a-SiO2 with a surface OH coverage of 4.1 per nm², reaction O-H* + RuO4 → O-RuO3(OH)* at a full inhibitor layer of trimethoxy(propyl)silane (bound by Si(nPr)(OMe)3 + H* → SiC5H13O2* + CH4O; 2.8 per nm²), surface cell area 1.45 nm²; r²SCAN+rVV10 (remark: not checked against measurements; an unconfirmed saddle; one patch of a glass that a learned potential made; the slab has a lower form); transition-state energy referenced to the reactants at infinite separation 1.43 eV; activation barrier from the adsorbed state 1.81 eV; ETS(inhibited) − ETS(uninhibited), each at its best site 0.79 eV